Computed values

Calculations on a Ga atom (bonded to 4 O; to 5 O without the defect; 2.18 Å from the defect) at an O vacancy (charge +2; the missing O was bonded to 3 Ga; nearest metals Ga at 2.2 Å, Ga at 2.5 Å, Ga at 2.6 Å, Ga at 3.1 Å and Zn at 3.1 Å) in a-Ga-Zn-O (cation ratio Ga:Zn = 5:1) with HSE06 on r2SCAN geometries (remark: such values missed their lab check; a learned potential made the glass) yield a C_Q(⁷¹Ga) of -31.1 MHz.